Calculated properties

DFT-HSE06 gives RuRhCaO6 in P-31c, trigonal a computed band gap of 1.17 eV.
r2SCAN+U predicts that Ti4YCa3O12 in Pm, monoclinic has a states at the Fermi level of 0.16 per eV per atom.
DFT-r2SCAN predicts that Al2Hf3N in P4132, cubic has a log moment slope with log volume of -1.81 and a hydrostatic bulk modulus of 159 GPa.
DFT-r2SCAN predicts that Sr4Ag2In in R-3m has a mean interband ε2 from 800 to 2500 nm of 35.
DFT-r2SCAN gives Al4AuPt3Ca2 in P-4m2, tetragonal a shear modulus of 21.3 GPa, a Young's modulus of 60.0 GPa, a Poisson ratio of 0.41, a density of 8.44 g/cm³, a hydrostatic bulk modulus of 105 GPa and a universal anisotropy index of 0.89.
r2SCAN + spin-orbit coupling predicts that cubic ZrSrO3 in Pm-3m, cubic has a valence split off energy of 0.018 eV, a valence spin splitting of 0.00 meV, a valence spin splitting coefficient α of 0.00 eV Å, a conduction split off energy of 0.075 eV and a conduction spin splitting of 0.00 meV.
DFT-r2SCAN gives ReGe2 in C2/m, monoclinic a reflectance (450 nm) of 44 %, a reflectance (550 nm) of 40 %, a reflectance (633 nm) of 42 % and a reflectance (650 nm) of 42 %.
DFT-r2SCAN gives Mg8SrBa3 in P3m1, trigonal a unscreened plasma energy of free electrons of 2.78 eV, a least unscreened plasma energy over polarisations of 1.79 eV, a lowest plasmon of 8.87 eV, a plasmonic quality −ε1/ε2 at 633 nm of 1.2, a sunlight absorbed by an opaque piece of 31 % and a daylight through a 10 nm film of 40 %.